DFT results

When the reaction O-H* + Hf(NMe2)4 → O-Hf(NMe2)3* + HNMe2 (Hf(NMe2)4 = tetrakis(dimethylamido)hafnium) at a full inhibitor layer of trimethoxy(propyl)silane (bound by Si(nPr)(OMe)3 + H* → SiC5H13O2* + CH4O; 2.8 per nm²), less one molecule per cell, on a-SiO$_{2}$ (4.1 OH/nm²) (supercell area of 1.45 nm²) is calculated with r2SCAN+rVV10 (remark: one patch of a glass that a learned potential made; the slab has a lower form), the Bader charge of the reacting O atom at the transition state is -1.54 e, the Bader charge of the reacting H atom at the transition state is 0.56 e, the Bader charge of the reacting Hf atom at the transition state is 2.39 e and the Bader charge of the reacting N atom at the transition state is -1.26 e.
When an O atom (bonded to 3 In and 1 Zn; 3.77 Å from the defect) at an O vacancy holding two H (charge +2; as one H on metal and a hydroxyl; the missing O was bonded to 3 In; nearest metals In at 2.0 Å, In at 2.3 Å, In at 2.6 Å, In at 2.9 Å and In at 3.3 Å) in amorphous 5:1:6 indium-gallium-zinc oxide is calculated with DFT (r2SCAN) (remark: such values missed their lab check; a learned potential made the glass; the sign means little, as η is near 1), the quadrupole coupling C_Q of ¹⁷O is 1.96 MHz and the field-gradient asymmetry η is 0.96.
When the reaction Si-H + CH3OH → Si-OCH3 + H2 of one molecule with one Si-H bond in amorphous hydrogenated silicon nitride (SiN:H) with 20 atomic percent hydrogen (simulation cell Si$_{44}$N$_{62}$H$_{26}$) (at one 1.47 Å bond picked for a low transition state, with the attacked Si bonded to 1 H and 3 N, and the leaving H to 1 Si, at the transition state) is calculated with r2SCAN+rVV10 (remark: the glass is a bond-switching model), the imaginary wavenumber with the rest of the glass held still is 1103 cm-1, the distance from the attacked Si to the leaving H is 1.70 Å, the distance from the attacked Si to the molecule's O is 1.80 Å, the distance from the molecule's O to the transferred H is 1.27 Å and the distance from the leaving H to the transferred H is 0.97 Å.
We ran ωB97M-V//ωB97X-D3(BJ) on the gas-phase dissociation BCl(OiPr) → B(OiPr) + Cl (remark: not checked against measurements) and found that its bond dissociation energy at 0 K is 3.04 eV.
When the reaction N-Hf(C5H5)(NMe2)2* + NH3 → N-Hf(C5H5)(NH2)(NMe2)* + HNMe2 (co-reactant's ligand exchange; following N-H* + HfCp(NMe2)3 → N-Hf(C5H5)(NMe2)2* + HNMe2; the grafted Hf is bonded to one NH of the surface) on β-Si$_{3}$N$_{4}$(0001) substrate with reactive-site densities of 6.0 NH$_{2}$/nm² and 6.0 NH/nm² (surface supercell of 1.50 nm²) is calculated with r2SCAN+rVV10 (remark: this method missed its lab check on barriers), the activation barrier (from the adsorbed state) is 0.72 eV, the transition-state energy (relative to the separated reactants) is 0.38 eV, the reverse barrier (from the adsorbed products) is 0.34 eV and the overall barrier (largest rise from any state to a later one, desorption included) is 0.72 eV.
We ran r2SCAN+rVV10 on the etch step Cl2(g) → Cl (on 1 O and 1 Ti) + Cl (on 1 Ti) (Cl2 breaking its Cl-Cl bond) on clean tetragonal SrTiO$_{3}$(001) with TiO$_{2}$ as the outermost layer (cell area 1.21 nm²) (remark: not checked against measurements) and found that its adsorption energy before reaction (negative if bound) is -0.66 eV and its reaction energy (from the separated reactants to the product) is -1.19 eV.
We ran rev-vdW-DF2 on the loss of one I atom from adsorbed ScI$_{3}$ to the Al/Sc-terminated Al$_{3}$Sc(111) surface, leaving ScI$_{2}$* and I* (remark: this method puts whole depositions too far uphill) and found that its reaction energy (each species adsorbed separately) is 0.64 eV.
When TiI₄ adsorbed on Si(100)-(2×1) with one OH and one H per dimer, all OH on the same side of the row (intact molecule, surface coverage 0.85 nm^-2) is calculated with RPBE-D3//r2SCAN+rVV10 (remark: not checked against measurements), the adsorption energy (negative if bound) is -0.66 eV.
When one Cs atom on suspended single-layer 1H-WS$_{2}$ with two adjacent S2 double vacancies, each an empty column (at its adsorption site) is calculated with r2SCAN+rVV10 (remark: this method missed its lab check), the distance from the sheet's mid-plane is 3.72 Å.
When the reaction Hf(NMe2)4 → Hf(NMe2)3* + NMe2* (Hf(NMe2)4 = tetrakis(dimethylamido)hafnium) on Ru(0001), with a quarter layer of O in hcp hollows (2×2) (1.01 nm² cell) is calculated with rev-vdW-DF2//r2SCAN+rVV10 (remark: not checked against measurements), the reaction energy (from the separated reactants to the adsorbed products, with the surface annealed) is -2.45 eV.
When GaEt3 adsorbed on fluorinated wurtzite ZnO(10-10), with 11.9 F per nm² (coverage 0.75 per nm², reacted: split into GaC4H10 (on F and O) and C2H5 (on Zn), 1 Ga-C bond opened) is calculated with r2SCAN+rVV10 (remark: not checked against measurements; the surface is metastable, as it has a lower form; other products may be lower), the reactive adsorption energy from the gas (negative if exothermic) is -1.92 eV.
We ran DFT (r2SCAN) on an O atom (bonded to 1 In and 3 Zn; 3.72 Å from the defect) at an O vacancy holding one H (charge +1; as H on metal; the missing O was bonded to 1 In, 1 Ga and 1 Zn; nearest metals Ga at 1.9 Å, Zn at 2.3 Å, In at 2.6 Å, Zn at 3.0 Å and In at 3.5 Å) in amorphous 4:2:3 indium-gallium-zinc oxide (remark: such values missed their lab check; a learned potential made the glass; the sign means little, as η is near 1) and found that its quadrupole coupling C_Q of ¹⁷O is -2.10 MHz and its field-gradient asymmetry η is 0.93.
We ran LAK + Boltzmann transport with a constant relaxation time on Sc5Sn3 in P63/mcm (r2SCAN structure) (remark: the same calculation in r2SCAN missed its lab check on Hall coefficients for a constant mean free path; a component's sign depends on the scattering that is assumed) and found that its ordinary weak-field Hall coefficient at 295 K (negative if electron-like) (field along a) is -7.38 ×10⁻¹⁰ m³/C, its ordinary weak-field Hall coefficient at 295 K (negative if electron-like) (field along c) is -0.682 ×10⁻¹⁰ m³/C and its ordinary weak-field Hall coefficient at 295 K (negative if electron-like) (averaged over directions) is -5.15 ×10⁻¹⁰ m³/C.
We ran HISS on V_O + H near the interface of a-HfO$_{2}$ on a-In$_{2}$O$_{3}$ (6.5 angstroms inside the In$_{2}$O$_{3}$ (amorphous) from interface 1) (remark: one site in one model; a lower structure may be missing; the passivant doesn't stay bonded at the defect; a nearby site is lower; a lower state of another sort isn't counted; its depth differs with its charge; not checked against measurements) and found that its binding energy (positive if bound) relative to a free H atom (Fermi level at the VBM of amorphous In2O3) is 6.46 eV, its binding energy (positive if bound) relative to a free H atom (Fermi level at mid-gap of amorphous In2O3) is 4.98 eV and its binding energy (positive if bound) relative to a free H atom (Fermi level at the CBM of amorphous In2O3) is 3.50 eV.
We ran LAK on r2SCAN geometries on a Zn atom (neighbours O at 1.91, 2.00 and 2.03 Å; nearest metal Zn at 2.90 Å; 2.0 Å from the defect) at an O vacancy (charge +1; the missing O was bonded to 2 Ga and 2 Zn; nearest metals Ga at 1.8 Å, Zn at 2.0 Å, Zn at 2.3 Å, Ga at 2.4 Å and Ga at 3.6 Å) in amorphous InGaZnO4 (cooled at 3 K/ps) (remark: not checked against measurements; a learned potential made the glass; the isotropic part lacks core polarization; this form is never the stable one in HSE06) and found that its isotropic ⁶⁷Zn hyperfine coupling is 67.2 MHz, its principal ⁶⁷Zn hyperfine value (smallest in size) is 57.5 MHz, its principal ⁶⁷Zn hyperfine value (middle in size) is 62.5 MHz and its principal ⁶⁷Zn hyperfine value (largest in size) is 81.6 MHz.
When Pd$_{2}$B in Pnnm (monocrystalline with (010) top facet, current flow in the plane of that facet and normal to [001], zero surface specularity) is calculated with r2SCAN + a Boltzmann size-effect model (remark: not checked against measurements; its bulk resistivity comes from a calculation that missed its lab check), the thin-film resistivity at 295 K (5 nm thick) is 31.9 μΩ cm, the thin-film resistivity at 295 K (10 nm thick) is 20.6 μΩ cm and the thin-film resistivity at 295 K (20 nm thick) is 14.8 μΩ cm.